We ran r2SCAN on Zr2MnIn (space group Pmma) and found that its largest sphere-integrated spin magnetic moment is 3.65 μB.
When CrAs$_2$F (space group P$\bar{1}$, No. 2) is calculated with r2SCAN, the largest sphere-integrated spin magnetic moment is 2.59 μB.